Computed values

Q: What does DFT (PBEsol) give for the (505̄3) twin in WC-type TaN (remark: not checked against measurements; a lower structure may exist; the cut leaves faces that lie above the crystal's plain ones)?
A: The separation work is 4.13 J m⁻².